r2SCAN meta-GGA predicts that LiSnTe2 (C2/c) has a formation energy of -0.56 eV/atom.